According to HSE06 ΔSCF on r2SCAN+rVV10 geometries, a Mg atom (bonded to 6 C, and to F of the surface) of intact adsorbed MgCp2 on fluorinated m-HfO2(-111) slab with 18.3 F atoms per nm² of surface (adsorbed at an areal density of 0.76/nm²) (remark: not checked against measurements; the surface is metastable, as it has a lower form; partly dissociated, with a bond stretched by over 18%; a bond of the surface opens) has a core-level Mg 2p3/2 binding-energy shift (relative to Mg bonded to 10 C in gaseous MgCp2) of 1.23 eV.
According to HSE06 ΔSCF on r2SCAN+rVV10 geometries, a surface Mg atom (bonded to 5 O, and to I of the adsorbate; level with the adsorbate-free surface's top heavy atom; one of 2 alike) beside intact adsorbed SiH2I2 on clean MgO(100) slab (adsorbed at an areal density of 0.71/nm²) (remark: its lab check passed, but had no case like this) has a core-level Mg 2p3/2 binding-energy shift (relative to the substrate's own line) of 0.74 eV.